Simulation summary

Zr4CN3(110) surface (space group P4/mmm, tetragonal), 6.9-Å-thick slab; r2SCAN; average nearest-neighbor distance: 2.237 Å; distance between the top and bottom atomic planes of the slab: 4.805 Å; minimum atomic pair distance r_min: 2.157 Å
LaScGeO5 (space group C2/c, monoclinic), substitutional S impurity at the O site (site 1 of 3), 10% S-doped; r²SCAN+rVV10; calculated largest gap near EF: 2.657 eV; calculated E_LUMO − E_HOMO: 2.657 eV